First-principles data

Task: estimate the DD-r²SCAN result for the (F_O + H_i) complex in alpha-aluminum oxide in R-3c (spin state with total moment 1 μB for defect charge -1 and 0 μB for defect charge -2, metastable form of the defect at charge -1) (remark: one charge is never the lowest (negative U); it has rearranged away from the named sites).
Answer: mass-weighted displacement ΔQ between the charge states (-1/-2) 3.39 amu^½ Å and largest displacement of an atom between the charge states (-1/-2) 0.46 Å